Crystal & Space group & Case & Theory & Remark & Result \\
\hline
MgCu$_2$SiS$_2$Se$_2$ & Fmm2 & - & DFT (r2SCAN) & - & bulk modulus 73 GPa \\
CaYCuTe$_3$ & Cmcm & substitutional Ba on the Y site, 1/6 substitution & hybrid DFT (HSE06) & - & calculated maximum gap around the Fermi energy 1.280 eV; calculated HOMO-LUMO energy gap ΔE$_{HL}$ 0.000 eV \\
FePt$_2$Ga & I4/mmm & (100) surface, slab thickness = 3.9 Å & DFT (PBEsol) & - & E$_{vac}$ − E$_F$ 4.98 eV \\
SnSiO$_4$ & Cmmm & (010) surface, slab thickness = 9.7 Å & DFT (r2SCAN) & - & mean nearest-neighbour distance 1.844 Å; film thickness (nucleus to nucleus) 8.755 Å; min. internuclear distance 1.719 Å \\
Hf$_4$ZrRh & P4/mmm & (110) surface, slab thickness = 4.5 Å & DFT (r2SCAN) & - & surface formation energy 1.64 J/m^2 \\
CsRb4I5 & Immm & - & DSH & - & calculated maximum gap around the Fermi energy 6.640 eV; calculated HOMO-LUMO energy gap ΔE$_{HL}$ 6.640 eV \\
Sn$_2$Ge$_6$S$_4$TeSe$_3$ & Cm & - & DFT (PBEsol) & - & average distance d$_{avg}$ from Se to the 3 nearest atoms 2.667 Å; average distance d$_{avg}$ from Te to the 3 nearest atoms 2.813 Å \\
Ca$_3$Ga$_2$O$_6$ & I4/mmm & substitutional N on the O site (2-fold site), 4.17% N doping & B3LYP & - & calculated maximum gap around the Fermi energy 2.485 eV; calculated HOMO-LUMO energy gap ΔE$_{HL}$ 2.485 eV; cell spin magnetic moment 1 μ_B; maximum site-projected spin moment 0.657 μ_B \\
TaN & P$\bar{6}$2m & (10$\bar{1}$0) surface, slab thickness = 16.5 Å & DFT (PBEsol) & - & surface formation energy 2.97 J/m^2 \\
TiWB$_2$ & Pmc2$_1$ & (010) surface, slab thickness = 9.0 Å & r2SCAN+SOC & - & E$_{vac}$ − E$_F$ 4.51 eV \\
ZrGe & Cmcm & (010) surface, 15.1 Å film & GAM & - & E$_{vac}$ − E$_F$ 3.28 eV \\
SrPt$_2$Ge & P6$_3$/mmc & (10$\bar{1}$0) surface, slab thickness = 3.8 Å & DFT (r2SCAN) & doubtful & N(E) within ~0.2 eV of E$_F$ 0.881 states/eV per atom \\
CaMgAgGa & F-43m & (110) surface, 12.2 Å film & hybrid DFT (HSE06) & doubtful: it includes the strain energy of another functional's geometry & surface formation energy 0.69 J/m^2 \\
Pd$_7$Au$_3$ & C2/m & - & v2-sregTM & - & N(E) within ~0.2 eV of E$_F$ 1.230 states/eV per atom \\
6R-TaSe$_2$ & R3m & substitutional Pd on the Ta site (site 2 of 2), 1/8 substitution & r2SCAN+D3(BJ) & - & unit-cell edge length a 3.454 Å; length of lattice vector c 38.28 Å; doped-site bond distance d$_{avg}$, averaged over the 6 nearest neighbours 2.644 Å; relative change in mean atomic volume 0.443 % \\
Ni$_4$Au$_2$Si$_7$ & C2/m & - & rMS-RPBEl & - & calculated energy band gap 0.00 eV \\
La$_2$Ni$_4$Sb$_2$CN & C2/m & - & DFT (PBEsol) & - & N(E) within ~0.4 eV of E$_F$ 0.729 states/eV per atom; isotropic shear modulus μ (Hill approximation) 47.55 GPa; Hill-averaged Young's modulus 126.4 GPa; maximum phonon frequency at Γ (simulation cell) 875.9 cm^-1; enthalpy of mixing ΔH$_{mix}$ from the Cmcm end members LaNi$_2$SbN and LaNi$_2$SbC 3.764 meV atom⁻¹; Poisson's ratio (Voigt–Reuss–Hill average) 0.330 \\
Mg$_4$PtSi$_2$ & R$\bar{3}$m & (11$\bar{2}$0) surface, slab thickness = 4.4 Å & MVS & - & N(E) within ~0.2 eV of E$_F$ 0.334 states/eV per atom \\
TaPt$_5$ & - & (110)-oriented slab, ~14 Å thick ({311} of the parent cubic lattice), outermost Pt replaced by Pd & HISS & - & N(E) within ~0.2 eV of E$_F$ 0.402 states/eV per atom \\
ZrTi$_7$N$_8$ & Cmmm & substitutional O on the N site (site 1 of 3), 1/16 substitution & DFT (PBEsol) & - & substitution energy -1.58 eV \\
Sr$_2$YS$_3$ & P$\bar{3}$m1 & (11$\bar{2}$0) surface, slab thickness = 8.1 Å & HISS & - & calculated energy band gap 0.00 eV \\
PtZn$_2$Al & P6$_3$/mmc & neutral Pt-on-Zn antisite, supercell size: 32 atoms, reference: pure elements & optB88-vdW & doubtful: it includes the strain energy of another functional's geometry & E$_f$ -0.54 eV \\
BaMgTe2O7 & Ama2 & - & r2SCANh & - & calculated maximum gap around the Fermi energy 3.602 eV; calculated HOMO-LUMO energy gap ΔE$_{HL}$ 3.602 eV \\
Al4CO4 & Cmc21 & Cl substituting for C, 1 in 4 & DFT (r2SCAN) & - & substitution energy 3.34 eV \\
CuAgHPS4 & P1 & - & DFT (PBEsol) & doubtful & harmonic average of the effective mass of holes over crystal directions 1.310 mₑ \\
SbNbSe$_4$ & C2/m & two-dimensional structure, 2-layer slab & r2SCAN+D3(BJ) & - & E$_{vac}$ − E$_F$ 5.38 eV \\
GeSi8C & Imm2 & P substituting for Si (site 5 of 8), 1 in 40 & PET-OMat-S (machine-learned potential) & - & substitution energy -0.20 eV \\
Ba$_4$MgIn & P4/mmm & - & vdW-DF2 & - & N(E) within ~0.4 eV of E$_F$ 1.095 states/eV per atom \\
Cd₂Hg₂SeTeS₂ & #8 & - & DFT (LDA) & doubtful: it includes the strain energy of another functional's geometry & enthalpy of mixing ΔH$_{mix}$ from the P3m1 end members Cd$_2$Hg$_2$SeTe$_3$ and Cd$_2$Hg$_2$SeS$_3$ 11.75 meV atom⁻¹ \\
SnGeSSe3 & P21/m & Cl substituting for S, 1 in 4 & vdW-DF3-opt1 & - & calculated HOMO-LUMO energy gap ΔE$_{HL}$ 0.000 eV \\
GaAl6N7 & Imm2 & C substituting for N (site 1 of 4), 7.14% C & DD-RSH-CAM & - & calculated HOMO-LUMO energy gap ΔE$_{HL}$ 2.205 eV; cell spin magnetic moment 1 μ_B; maximum site-projected spin moment 0.356 μ_B \\
W & Pm-3n & (110) surface, 4.4 Å film & DFT (r2SCAN) & - & mean nearest-neighbour distance 2.489 Å; film thickness (nucleus to nucleus) 3.137 Å; min. internuclear distance 2.351 Å \\